Relaxed structures from a DFT study of interstitial Pt in HfZrO4 (P21)

They can include metastable forms and reference structures, such as a clean host or a free molecule. Learned potentials proposed many of the starting structures, and made any amorphous part.

A periodic cell (Hf16O64PtZr16, charge +4), relaxed in r2SCAN with forces of up to 0.19 eV/Å left:
97
Lattice="-0.0046 0 10.5321 10.0993 0 5.2652 -0.0023 10.1551 5.266" pbc="T T T"
O 2.154 0.722 1.967
Zr 1.231 2.559 2.477
O 2.89 3.316 3.335
O 0.141 6.336 3.837
O 0.167 1.308 3.91
O 5.254 1.266 3.857
O 0.156 3.81 4.051
O 2.776 5.846 4.482
O 2.793 0.841 4.591
O 7.953 0.757 4.671
Hf 3.888 2.557 5.083
Hf 1.139 5.07 5.395
Hf 1.153 0.051 5.459
O 7.247 3.319 5.916
O 2.204 3.337 5.967
O 2.294 8.441 6.061
O 4.913 1.282 6.397
O 4.895 6.379 6.435
O 9.952 1.288 6.481
O 4.833 3.864 6.57
O 7.248 5.668 7.065
O 2.154 5.836 7.099
O 2.074 0.822 7.169
O 7.369 0.81 7.252
Zr 6.195 2.708 7.626
Zr 1.163 2.608 7.715
Zr 1.199 7.586 7.73
Zr 6.42 7.36 7.93
Zr 9.191 0.04 8.017
Zr 8.941 5.028 8.041
Zr 3.798 5.052 7.99
Zr 3.818 10.136 8.223
O 2.876 3.242 8.602
O 7.902 3.271 8.629
O 2.793 8.328 8.704
O 7.91 8.489 8.71
O 5.147 1.306 8.902
O 5.103 6.284 9.102
O 0.14 6.363 9.142
O 0.22 1.309 9.158
O 5.217 3.773 9.248
O 0.184 3.832 9.299
O 0.184 8.9 9.353
O 7.714 6.014 9.607
O 2.739 5.771 9.723
O 2.839 0.781 9.818
O 5.01 8.884 9.817
O 7.765 0.638 9.924
Hf 8.933 7.638 10.348
Hf 3.862 2.528 10.371
Hf 8.883 2.567 10.389
Hf 3.693 7.467 10.374
Hf 6.177 5.029 10.589
Hf 1.223 0.025 10.727
Hf 1.133 5.047 10.691
Hf 6.248 10.137 10.711
O 7.187 3.247 11.186
O 2.213 3.299 11.238
O 7.313 8.324 11.303
O 2.374 8.578 11.412
O 9.85 1.276 11.723
O 9.875 6.344 11.709
O 4.93 6.415 11.697
O 4.84 1.261 11.774
O 9.878 3.81 11.881
O 4.827 3.854 11.865
O 9.978 8.877 11.949
O 7.294 5.608 12.258
O 2.221 5.926 12.312
O 5.277 9.049 12.549
O 7.332 0.88 12.647
Zr 6.2 2.627 13.02
Zr 6.456 7.25 12.974
Zr 1.171 7.623 13.033
Zr 8.974 5.044 13.322
Zr 3.828 5.101 13.273
Zr 3.609 10.146 13.305
Zr 9.013 0.045 13.413
O 7.925 3.323 13.908
O 2.863 8.347 13.944
O 7.858 8.541 13.891
Pt 6.415 9.96 13.933
O 5.143 6.404 14.341
O 5.235 3.859 14.537
O 0.238 8.892 14.637
O 7.722 6.083 14.826
O 5.109 9.042 15.148
Hf 8.918 2.539 15.621
Hf 3.784 7.522 15.659
Hf 8.965 7.633 15.671
Hf 6.194 5.136 15.879
Hf 6.28 10 16.591
O 7.352 8.261 16.669
O 9.881 6.344 16.982
O 9.931 3.798 17.186
O 9.972 8.887 17.231
O 5.129 8.867 17.794

A periodic cell (Hf16O64PtZr16, charge +3, atomic moments summing to 0.9 μB), relaxed in r2SCAN with forces of up to 0.13 eV/Å left:
97
Lattice="-0.0046 0 10.5321 10.0993 0 5.2652 -0.0023 10.1551 5.266" pbc="T T T"
O 2.24 0.836 1.739
Zr 1.105 2.531 2.474
Zr 3.854 0.011 2.695
O 2.805 3.118 3.418
O 0.163 1.239 3.849
O 5.154 1.266 3.809
O 0.215 6.341 3.859
O 0.162 3.8 4.081
O 2.79 0.573 4.439
O 4.976 3.762 4.59
O 2.734 5.959 4.698
Hf 3.663 2.264 5.195
Hf 1.083 5.101 5.494
O 7.306 3.237 6.03
O 2.223 3.4 6.01
O 2.215 8.409 5.985
O 4.942 1.265 6.425
O 9.877 1.259 6.466
O 4.826 6.341 6.462
O 2.304 0.89 6.955
O 7.274 0.643 7.093
O 5.164 3.872 7.153
O 7.267 5.892 7.199
O 2.102 5.78 7.252
Zr 1.153 2.554 7.701
Zr 1.189 7.604 7.727
Zr 6.217 7.632 7.719
Zr 6.403 2.386 7.767
Zr 3.851 5.066 8.041
Zr 8.922 5.129 8.086
O 2.839 3.207 8.604
O 2.908 8.301 8.562
O 7.934 8.361 8.607
O 7.823 3.431 8.747
O 0.175 1.249 9.093
O 5.13 1.3 9.063
O 0.151 6.339 9.15
O 5.17 6.351 9.064
O 0.128 3.786 9.315
O 0.174 8.855 9.318
O 5.275 8.919 9.251
O 2.742 0.557 9.642
O 7.792 0.878 9.681
O 7.946 5.902 9.826
O 4.895 3.914 9.869
O 2.696 5.867 9.863
Hf 3.636 2.214 10.277
Hf 3.933 7.743 10.292
Hf 8.917 2.545 10.371
Hf 8.927 7.658 10.353
Hf 6.225 0.023 10.65
Hf 6.254 10.147 10.633
Hf 0.928 5.06 10.67
Hf 1.124 10.088 10.682
Hf 6.432 5.087 10.755
O 2.052 3.219 11.161
Pt 3.684 4.809 11.221
O 7.272 8.386 11.226
O 7.278 3.298 11.299
O 2.236 8.367 11.255
O 5.029 6.492 11.578
O 9.903 1.248 11.702
O 4.875 1.333 11.669
O 9.873 6.374 11.748
O 9.878 3.805 11.947
O 4.88 8.911 11.851
O 9.928 8.887 11.908
O 7.242 0.726 12.365
O 5.064 4.002 12.449
O 2.256 5.616 12.468
O 7.256 5.857 12.469
Zr 1.216 7.617 13.017
Zr 6.223 7.629 13.002
Zr 6.299 2.437 13.052
Zr 3.873 10.119 13.205
Zr 8.929 10.103 13.318
Zr 8.884 5.102 13.357
O 2.945 8.271 13.821
Zr 3.814 4.934 13.881
O 7.937 8.317 13.886
O 7.84 3.336 13.951
O 5.259 6.323 14.457
O 5.265 8.919 14.531
O 0.212 8.871 14.552
O 7.85 0.805 14.981
O 7.913 5.797 15.158
Hf 8.897 2.507 15.607
Hf 8.877 7.598 15.642
Hf 3.899 7.676 15.641
Hf 1.099 10.118 15.961
Hf 6.256 5.026 16.116
O 7.261 8.434 16.485
O 9.928 6.369 17.04
O 4.87 8.915 17.134
O 9.852 3.816 17.213
O 9.956 8.871 17.199
Zr 8.921 10.133 18.551

A periodic cell (Hf16O64PtZr16, charge +3, atomic moments summing to 0.9 μB), relaxed in r2SCAN with forces of up to 0.17 eV/Å left:
97
Lattice="-0.0046 0 10.5321 10.0993 0 5.2652 -0.0023 10.1551 5.266" pbc="T T T"
O 2.25 0.844 1.974
Zr 0.91 2.579 2.508
O 2.686 3.362 3.366
O 5.157 1.219 3.694
O 0.129 1.261 3.858
O 0.171 6.349 3.888
O 0.137 3.829 4.065
O 2.813 0.72 4.566
O 2.838 5.864 4.612
Hf 3.853 2.512 5.166
Hf 1.159 5.087 5.449
O 2.157 3.29 5.912
O 7.247 3.286 5.936
O 2.267 8.488 6.08
O 4.888 1.216 6.323
O 9.91 1.272 6.464
O 4.843 6.371 6.497
O 4.855 3.79 6.705
O 7.242 0.708 7.128
O 2.144 0.759 7.154
O 2.146 5.817 7.181
O 7.188 5.794 7.195
Zr 6.269 2.529 7.676
Zr 1.095 2.554 7.682
Zr 1.137 7.604 7.731
Zr 6.253 7.603 7.763
Zr 3.877 5.132 8.041
Zr 8.879 5.123 8.077
Zr 3.799 9.886 8.208
O 2.82 3.31 8.455
O 7.939 3.261 8.594
O 7.935 8.349 8.646
O 2.853 8.185 8.715
O 5.128 1.22 8.855
O 0.153 1.268 9.122
O 5.246 6.329 9.165
O 0.201 6.353 9.169
O 0.219 3.813 9.331
O 5.244 3.783 9.331
O 0.199 8.884 9.334
O 5.217 8.827 9.393
O 2.802 0.663 9.731
O 7.842 0.782 9.772
O 7.877 5.832 9.84
Hf 3.811 2.426 9.924
O 2.873 5.746 9.86
Hf 8.88 2.549 10.361
Hf 8.933 7.615 10.374
Hf 3.879 7.519 10.45
Hf 1.145 0 10.67
Hf 1.164 5.102 10.69
Hf 6.243 5.051 10.706
Hf 1.152 10.145 10.716
Hf 6.272 10.109 10.687
O 2.165 3.184 11.136
O 7.248 3.293 11.258
O 2.255 8.407 11.309
O 7.294 8.374 11.268
O 4.995 1.398 11.388
O 9.869 1.271 11.713
O 4.867 6.286 11.791
O 9.899 6.37 11.759
O 9.88 3.831 11.918
O 4.915 8.811 11.944
O 9.932 8.904 11.922
O 4.929 3.821 12.184
O 7.241 0.688 12.405
O 2.168 5.783 12.44
Pt 3.663 2.318 12.525
O 7.225 5.795 12.452
Zr 1.173 7.595 13.013
Zr 6.271 7.599 13.026
Zr 6.433 2.469 13.058
Zr 3.805 10.031 13.194
Zr 8.928 5.13 13.349
Zr 8.883 10.126 13.324
Zr 3.877 5.229 13.44
O 7.989 3.314 13.897
O 2.898 8.237 13.902
O 7.947 8.332 13.909
O 5.266 6.373 14.462
O 0.209 8.89 14.609
O 5.228 8.882 14.609
O 5.141 3.801 14.689
O 7.82 0.839 15.004
O 7.898 5.824 15.108
Hf 8.931 2.561 15.619
Hf 8.933 7.606 15.655
Hf 3.879 7.661 15.681
Hf 6.265 10.089 15.917
Hf 6.207 5.071 15.978
O 7.261 8.352 16.52
O 9.906 6.353 17.023
O 9.862 3.841 17.17
O 4.902 8.928 17.244
O 9.926 8.876 17.208
Zr 8.928 10.139 18.584

A periodic cell (Hf16O64PtZr16, charge +2), relaxed in r2SCAN with forces of up to 0.20 eV/Å left:
97
Lattice="-0.0046 0 10.5321 10.0993 0 5.2652 -0.0023 10.1551 5.266" pbc="T T T"
O 2.201 0.709 1.919
Zr 1.261 2.515 2.484
Zr 3.908 0.036 2.803
O 2.932 3.255 3.373
O 0.125 6.291 3.645
O 0.254 1.284 3.919
O 5.27 1.275 3.876
O 0.219 3.795 4.072
O 2.848 5.847 4.522
O 2.882 0.735 4.57
O 7.94 0.69 4.566
Hf 3.923 2.518 5.114
Hf 1.25 5.01 5.381
O 2.243 3.252 5.975
O 7.338 3.311 6.018
O 2.244 8.348 5.997
O 4.855 6.339 6.445
O 9.944 1.203 6.509
O 4.885 1.265 6.485
O 4.924 3.791 6.666
O 2.163 0.689 7.192
O 7.246 0.682 7.166
O 2.22 5.725 7.165
O 7.222 5.813 7.16
Zr 6.27 2.504 7.73
Zr 6.177 7.625 7.673
Zr 1.237 2.514 7.755
Zr 1.367 7.498 7.806
Zr 8.912 4.969 7.943
Zr 3.865 0.043 8.076
Zr 3.932 5.045 8.062
Zr 8.96 0.132 8.166
O 7.998 3.145 8.612
O 2.946 3.223 8.619
O 2.924 8.369 8.638
O 5.261 1.267 9.147
O 5.265 6.347 9.117
O 0.229 1.225 9.152
O 0.322 6.212 9.172
O 5.304 3.807 9.338
O 5.241 8.898 9.28
O 0.241 3.705 9.4
O 0.106 8.874 9.437
O 7.893 5.722 9.739
O 2.862 0.737 9.847
O 2.905 5.827 9.794
O 7.922 0.78 9.87
Hf 8.83 7.511 9.976
Hf 3.908 7.619 10.348
Hf 3.918 2.529 10.373
Hf 8.967 2.576 10.408
Hf 6.243 0.005 10.702
Hf 1.256 5.048 10.713
Hf 6.234 5.064 10.675
Hf 1.197 10.129 10.706
Hf 6.244 10.143 10.666
O 7.127 8.304 11.04
O 2.206 8.32 11.201
O 2.285 3.272 11.266
O 7.321 3.363 11.295
O 10.095 6.468 11.4
O 4.886 1.283 11.749
O 4.901 6.338 11.734
O 9.927 1.281 11.751
O 4.924 3.819 11.932
O 4.798 8.908 11.896
O 9.983 3.849 11.978
O 10.031 8.895 12.197
O 7.231 0.731 12.44
O 2.223 5.785 12.421
O 7.367 5.901 12.51
Pt 8.771 7.38 12.54
Zr 6.246 2.529 12.999
Zr 1.23 7.599 12.978
Zr 6.025 7.67 12.99
Zr 8.959 0.042 13.303
Zr 3.885 5.051 13.329
Zr 8.983 4.878 13.526
O 2.901 8.343 13.876
O 7.773 8.43 13.906
O 7.96 3.159 13.951
O 5.239 6.343 14.378
O 5.285 3.804 14.6
O 0.189 8.846 14.626
O 5.223 8.906 14.573
O 7.933 5.793 15.12
Hf 3.872 7.625 15.617
Hf 8.963 2.436 15.692
Hf 8.948 7.582 15.711
Hf 6.244 5.063 15.974
Hf 1.224 10.1 15.982
O 7.241 8.358 16.44
O 9.939 6.294 16.938
O 9.999 3.736 17.205
O 4.858 8.899 17.161
O 9.94 8.863 17.248
O 7.899 8.372 18.973

A periodic cell (Hf16O64PtZr16, charge +1, atomic moments summing to 0.9 μB), relaxed in r2SCAN:
97
Lattice="-0.0046 0 10.5321 10.0993 0 5.2652 -0.0023 10.1551 5.266" pbc="T T T"
O 2.158 0.712 1.919
Zr 1.187 2.564 2.434
Zr 3.851 0.001 2.796
O 2.886 3.252 3.322
O 0.148 1.27 3.757
O 5.199 1.291 3.874
O 0.183 6.341 3.868
O 0.209 3.824 4.017
O 2.834 0.759 4.55
O 7.912 0.729 4.616
O 2.84 5.843 4.559
Hf 3.838 2.562 5.103
Hf 6.207 0.01 5.449
Hf 1.177 5.091 5.43
O 2.195 3.307 5.97
O 7.232 3.284 5.952
O 2.224 8.354 5.977
O 4.833 1.292 6.464
O 9.892 1.277 6.454
O 4.859 6.369 6.458
O 4.846 3.834 6.643
O 2.178 0.703 7.177
O 7.176 0.719 7.194
O 2.162 5.813 7.177
O 7.196 5.815 7.168
Zr 6.183 2.568 7.701
Zr 1.205 7.642 7.732
Zr 6.209 7.643 7.71
Zr 1.249 2.51 7.755
Zr 8.921 5.133 8.019
Zr 3.88 0.013 8.07
Zr 3.869 5.121 8.053
O 7.922 3.287 8.497
O 2.887 3.281 8.607
O 2.897 8.341 8.621
O 7.926 8.254 8.655
O 5.235 1.297 9.131
O 5.232 6.377 9.124
O 0.322 1.173 9.204
O 0.207 6.38 9.152
O 0.12 3.818 9.337
O 5.219 3.844 9.286
O 0.188 8.905 9.337
O 5.246 8.909 9.325
O 2.896 0.729 9.834
O 7.886 0.741 9.797
O 2.85 5.824 9.829
O 7.912 5.781 9.826
Hf 8.881 2.545 10.106
Hf 3.863 2.561 10.334
Hf 3.884 7.625 10.367
Hf 8.908 7.567 10.406
Hf 1.204 0.001 10.719
Hf 6.211 0.022 10.693
Hf 1.162 5.082 10.684
Hf 6.208 5.097 10.671
Hf 1.202 10.13 10.669
O 7.113 3.272 11.083
O 2.163 3.265 11.188
O 2.199 8.35 11.231
O 7.255 8.382 11.248
O 10.01 1.343 11.547
O 4.812 1.297 11.739
O 4.844 6.371 11.744
O 9.914 6.369 11.756
O 4.774 3.855 11.897
O 4.866 8.901 11.926
O 9.937 8.886 11.941
O 9.959 3.9 11.966
O 2.123 5.778 12.445
O 7.219 5.815 12.419
O 7.138 0.617 12.519
Pt 8.618 2.286 12.678
Zr 5.982 2.588 13.003
Zr 1.196 7.614 13.006
Zr 6.228 7.634 12.996
Zr 3.831 5.135 13.338
Zr 8.896 10.136 13.272
Zr 8.925 5.213 13.372
O 2.9 8.324 13.871
O 7.956 8.3 13.866
O 7.674 3.464 13.991
O 5.235 6.362 14.396
O 5.158 3.847 14.592
O 5.26 8.905 14.591
O 0.188 8.824 14.652
O 7.897 5.881 15.111
Hf 3.885 7.637 15.624
Hf 8.922 7.663 15.646
Hf 8.924 2.526 15.666
Hf 6.223 5.088 15.951
O 7.25 8.395 16.505
O 9.895 6.375 16.995
O 9.898 3.825 17.181
O 4.852 8.908 17.181
O 9.931 8.916 17.232
Zr 8.939 10.002 18.752

A periodic cell (Hf16O64PtZr16), relaxed in r2SCAN with forces of up to 0.31 eV/Å left:
97
Lattice="-0.0046 0 10.5321 10.0993 0 5.2652 -0.0023 10.1551 5.266" pbc="T T T"
O 2.089 0.358 2.086
Zr 1.507 2.14 3.179
O 3.084 3.281 3.358
O 5.197 1.261 3.916
O 0.186 6.314 3.867
O 0.23 3.725 4.021
O 0.039 1.115 4.056
O 2.695 0.913 4.494
O 2.856 5.773 4.522
O 7.864 0.748 4.561
Hf 3.996 2.602 5.162
Hf 1.171 5.08 5.404
O 2.179 3.235 5.879
O 7.135 3.184 5.932
O 2.175 8.237 5.942
O 4.833 1.246 6.484
O 9.91 1.284 6.467
O 4.847 6.321 6.455
O 4.848 3.814 6.68
O 2.138 0.681 7.199
O 7.204 0.689 7.195
O 2.14 5.726 7.151
O 7.208 5.754 7.189
Zr 6.244 2.543 7.738
Zr 1.162 2.555 7.7
Zr 6.247 7.572 7.74
Zr 1.222 7.622 7.756
Zr 8.94 5.045 8.036
Zr 3.833 5.068 8.082
Zr 3.941 10.085 8.056
O 2.933 3.141 8.535
O 7.95 3.226 8.606
O 2.93 8.347 8.614
O 7.935 8.3 8.612
O 5.246 1.246 9.124
O 0.167 1.269 9.127
O 5.208 6.326 9.125
O 0.112 6.368 9.101
O 0.263 3.852 9.214
O 5.259 3.801 9.319
O 5.256 8.88 9.34
O 0.193 8.833 9.356
O 2.717 6.037 9.668
O 7.827 0.722 9.843
O 7.893 5.8 9.825
O 2.924 0.585 9.856
Hf 3.935 2.468 10.322
Hf 3.86 7.619 10.348
Hf 8.877 2.526 10.384
Hf 8.907 7.586 10.372
Hf 6.227 5.053 10.7
Hf 1.106 5.253 10.654
Hf 6.221 10.147 10.722
Hf 1.101 10.097 10.808
O 2.742 3.963 11.032
O 7.25 3.255 11.242
O 7.253 8.364 11.236
Pt 1.365 2.624 11.325
O 2.207 8.403 11.252
O 4.834 6.325 11.684
O 9.907 6.345 11.727
O 4.821 1.249 11.763
O 9.853 1.288 11.8
O 9.899 3.817 11.866
O 4.868 8.866 11.939
O 5.01 3.8 11.995
O 9.907 8.866 11.957
O 7.213 5.809 12.426
O 2.12 5.909 12.441
O 7.163 0.673 12.475
Zr 6.236 2.53 13.043
Zr 6.209 7.602 12.992
Zr 1.154 7.651 13.034
Zr 3.832 5.091 13.219
Zr 8.923 5.097 13.277
Zr 3.855 10.131 13.333
Zr 8.867 10.102 13.336
Zr 8.882 0.019 13.364
O 7.969 3.258 13.845
O 2.892 8.3 13.871
O 7.907 8.33 13.87
O 5.202 6.329 14.346
O 5.325 3.815 14.61
O 0.164 8.877 14.625
O 5.245 8.858 14.595
O 7.869 5.831 15.069
Hf 8.875 2.582 15.579
Hf 3.866 7.564 15.598
Hf 8.88 7.617 15.619
Hf 6.227 5.078 15.958
Hf 1.192 10.087 15.99
Hf 6.195 10.123 15.975
O 7.221 8.333 16.503
O 9.561 4.048 16.912
O 9.898 6.478 17.014
O 4.858 8.841 17.202
O 9.885 8.929 17.229

A periodic cell (Hf16O64PtZr16), relaxed in r2SCAN with forces of up to 0.48 eV/Å left:
97
Lattice="-0.0046 0 10.5321 10.0993 0 5.2652 -0.0023 10.1551 5.266" pbc="T T T"
O 2.139 0.607 1.942
Zr 1.197 2.488 2.464
O 2.963 3.123 3.317
O 0.149 1.257 3.841
O 5.237 1.244 3.865
O 0.243 6.385 3.98
O 0.172 3.805 4.087
O 2.845 0.734 4.553
O 7.875 0.731 4.573
O 2.878 5.745 4.621
Hf 3.874 2.51 5.085
Hf 1.149 0.03 5.397
Hf 1.154 5.086 5.464
O 2.182 3.248 5.955
O 7.24 3.254 5.954
O 2.188 8.306 6.009
O 9.893 1.249 6.448
O 4.84 6.359 6.45
O 4.85 1.25 6.458
O 4.84 3.784 6.643
O 7.207 0.713 7.187
O 2.158 0.752 7.163
O 7.084 5.689 7.23
O 2.134 5.73 7.28
Zr 1.11 2.487 7.617
Zr 6.231 2.54 7.708
Zr 6.249 7.627 7.741
Zr 1.187 7.626 7.766
Zr 3.999 5.154 7.992
Zr 8.856 5.123 8.133
Zr 3.863 10.117 8.087
O 7.895 3.245 8.622
O 2.905 8.285 8.646
O 7.927 8.336 8.641
O 2.72 3.448 8.695
O 0.178 1.222 9.107
O 5.234 1.266 9.112
O 5.322 6.36 9.113
O 0.048 3.66 9.151
O 0.24 6.252 9.195
O 5.208 3.806 9.27
O 0.202 8.856 9.322
O 5.224 8.877 9.373
O 2.879 0.742 9.811
O 7.889 0.707 9.825
O 3.056 5.856 9.813
O 7.923 5.829 9.876
Hf 1.541 4.662 9.972
Hf 8.886 2.543 10.335
Hf 3.941 2.461 10.354
Hf 8.945 7.632 10.409
Hf 3.859 7.631 10.462
Hf 1.198 0.006 10.693
Hf 6.224 5.062 10.663
Hf 6.205 10.132 10.713
O 2.127 2.94 11.08
O 7.198 3.237 11.213
O 2.185 8.496 11.234
O 7.266 8.376 11.263
O 4.844 1.232 11.727
O 9.87 1.307 11.706
O 5.008 6.353 11.675
O 9.887 6.356 11.807
O 4.816 3.789 11.884
O 9.863 3.82 11.881
O 9.926 8.881 11.935
O 4.862 8.863 11.978
Pt 1.308 5.157 12.344
O 7.177 0.681 12.455
O 7.2 5.731 12.461
O 2.716 6.48 12.578
Zr 6.199 2.521 12.989
Zr 6.238 7.592 13.004
Zr 1.118 7.792 13.031
Zr 8.875 0.008 13.334
Zr 8.873 5.075 13.317
Zr 8.894 10.128 13.315
Zr 3.849 10.152 13.335
Zr 3.911 5.017 13.36
O 7.865 3.216 13.865
O 7.952 8.287 13.87
O 2.786 8.509 14.022
O 5.238 6.343 14.409
O 5.258 3.791 14.595
O 0.146 8.912 14.62
O 5.236 8.872 14.594
O 7.905 5.798 15.106
Hf 8.87 2.476 15.615
Hf 3.847 7.613 15.609
Hf 8.943 7.582 15.651
Hf 6.229 5.073 15.959
Hf 6.229 10.111 15.962
O 7.251 8.334 16.492
O 9.882 3.795 17.227
O 4.862 8.864 17.207
O 9.913 9.007 17.174
O 9.531 6.587 17.297

A periodic cell (Hf16O64PtZr16, charge +4), relaxed in r2SCAN with forces of up to 0.15 eV/Å left:
97
Lattice="-0.0046 0 10.5321 10.0993 0 5.2652 -0.0023 10.1551 5.266" pbc="T T T"
O 2.245 0.837 1.75
Zr 1.186 2.535 2.472
Zr 3.843 0.005 2.713
O 2.888 3.261 3.374
O 0.153 1.243 3.815
O 5.157 1.307 3.78
O 0.239 6.37 3.876
O 0.26 3.798 4.08
O 2.785 0.75 4.451
O 2.86 5.844 4.539
Hf 3.794 2.422 5.089
Hf 6.209 0.041 5.316
Hf 1.241 5.085 5.443
O 2.308 3.344 6.032
O 2.228 8.356 5.953
O 7.37 3.157 6.111
Hf 6.301 4.9 6.056
O 9.899 1.248 6.428
O 4.917 1.296 6.406
O 4.857 6.321 6.495
O 7.273 0.557 7.027
O 2.169 0.742 7.071
O 2.161 5.771 7.221
O 5.182 3.783 7.291
O 7.355 5.952 7.362
Zr 1.211 2.493 7.702
Zr 1.244 7.613 7.724
Zr 6.213 7.689 7.731
Zr 6.455 2.244 7.9
Zr 9.031 5.109 8.129
Zr 3.833 5.034 8.22
O 2.901 8.376 8.579
O 7.939 8.389 8.622
O 2.811 3.218 8.672
O 7.924 3.397 8.687
O 5.114 1.208 9.079
O 0.156 1.266 9.118
O 5.268 6.332 9.115
O 0.173 6.367 9.157
O 5.249 8.921 9.244
O 0.199 3.806 9.324
O 0.169 8.869 9.295
O 7.723 0.923 9.569
O 2.756 0.657 9.699
O 4.97 3.825 9.847
O 2.797 5.909 9.84
O 7.967 5.813 9.921
Hf 8.945 2.55 10.324
Hf 3.898 7.622 10.328
Hf 8.932 7.598 10.335
Hf 3.692 2.364 10.36
Hf 1.146 10.129 10.637
Hf 6.257 5.045 10.701
Hf 1.157 5.112 10.704
O 2.214 8.398 11.213
O 7.251 8.368 11.157
O 7.317 3.226 11.278
O 2.347 3.463 11.367
O 4.946 1.322 11.675
O 9.888 1.251 11.683
O 4.915 6.348 11.659
O 9.962 6.349 11.727
O 4.845 8.932 11.809
O 9.987 3.783 11.922
O 9.947 8.856 11.895
O 7.313 0.518 12.227
O 2.083 5.87 12.419
O 5.296 3.961 12.547
O 7.373 5.87 12.507
Zr 6.206 7.776 12.873
Zr 6.474 2.157 12.956
Zr 1.176 7.667 12.957
Zr 3.81 10.118 13.233
Zr 3.634 5.073 13.294
Zr 9.201 5.101 13.26
Zr 8.962 10.082 13.286
O 2.896 8.293 13.841
O 7.871 3.452 13.87
Pt 6.43 4.868 13.932
O 7.916 8.326 13.873
O 5.166 6.376 14.165
O 5.231 8.846 14.488
O 0.197 8.891 14.54
O 7.728 0.996 14.79
O 5.125 3.946 15.149
O 7.78 5.701 15.183
Hf 8.983 2.538 15.646
Hf 3.879 7.595 15.619
Hf 8.89 7.625 15.634
Hf 6.185 10.1 15.831
Hf 1.144 10.105 15.935
O 7.196 8.313 16.429
O 9.865 6.342 16.973
O 4.836 8.916 17.103
O 9.889 8.873 17.126
O 9.971 3.796 17.208
Zr 8.987 10.105 18.563

A periodic cell (Hf16O64PtZr16, charge +1, atomic moments summing to 0.9 μB), relaxed in r2SCAN with forces of up to 0.15 eV/Å left:
97
Lattice="-0.0046 0 10.5321 10.0993 0 5.2652 -0.0023 10.1551 5.266" pbc="T T T"
O 2.197 0.715 1.897
Zr 1.205 2.533 2.475
Zr 3.906 0.114 2.849
O 2.932 3.199 3.344
O 0.21 1.266 3.873
O 5.282 1.286 3.895
O 0.212 6.355 3.872
O 0.237 3.807 4.069
O 2.861 5.795 4.538
O 7.924 0.734 4.567
O 2.874 0.779 4.585
Hf 3.899 2.567 5.125
Hf 1.187 5.08 5.434
O 2.09 8.327 5.822
O 2.227 3.295 5.983
O 7.28 3.256 5.979
O 5.017 6.426 6.252
O 4.87 1.283 6.473
O 9.921 1.274 6.484
O 4.91 3.832 6.716
O 2.168 0.719 7.178
O 7.201 0.689 7.184
O 7.26 5.764 7.182
O 2.115 5.674 7.261
Pt 3.615 7.328 7.403
Zr 1.177 2.544 7.718
Zr 0.968 7.646 7.74
Zr 6.272 2.52 7.753
Zr 6.328 7.567 7.757
Zr 3.895 0.04 8.029
Zr 8.908 0.037 8.078
Zr 8.956 5.073 8.079
Zr 3.907 4.899 8.243
O 7.97 3.239 8.618
O 7.963 8.342 8.616
O 2.893 3.151 8.67
O 2.664 8.501 8.724
O 5.255 1.246 9.143
O 0.204 1.279 9.134
O 0.17 6.35 9.143
O 5.395 6.229 9.208
O 0.218 3.811 9.335
O 0.142 8.906 9.33
O 5.194 8.878 9.348
O 5.259 3.725 9.404
O 2.885 0.682 9.838
O 7.909 0.752 9.828
O 7.971 5.794 9.841
O 2.879 5.79 9.89
Hf 8.937 7.622 10.342
Hf 3.879 2.464 10.421
Hf 8.958 2.538 10.366
Hf 3.903 7.588 10.408
Hf 1.175 5.07 10.723
Hf 6.281 5.06 10.725
Hf 1.197 10.148 10.696
Hf 6.235 10.145 10.691
O 2.204 8.347 11.22
O 7.24 8.333 11.196
O 2.233 3.294 11.263
O 7.299 3.261 11.256
O 9.927 1.274 11.734
O 4.867 6.333 11.717
O 9.893 6.355 11.743
O 4.886 1.274 11.768
O 9.928 3.812 11.924
O 4.873 8.884 11.925
O 9.852 8.912 11.905
O 4.915 3.789 11.955
O 7.235 0.722 12.45
O 2.147 5.784 12.466
O 7.235 5.78 12.452
Zr 6.28 2.546 13.009
Zr 1.151 7.627 12.972
Zr 6.258 7.623 12.974
Zr 8.939 0.024 13.325
Zr 3.866 5.036 13.273
Zr 8.921 5.061 13.334
O 2.887 8.353 13.764
O 7.963 3.256 13.904
O 7.956 8.318 13.863
O 5.205 6.33 14.269
O 5.257 3.811 14.615
O 0.188 8.903 14.56
O 5.278 8.884 14.558
O 7.9 5.83 15.083
Hf 3.849 7.597 15.366
Hf 8.957 2.527 15.641
Hf 8.91 7.624 15.639
Hf 6.282 5.028 15.941
Hf 1.179 10.152 15.946
Hf 6.246 10.148 15.972
O 7.275 8.377 16.513
O 9.903 6.351 16.999
O 9.941 3.804 17.203
O 9.918 8.895 17.181
O 4.938 8.966 17.25
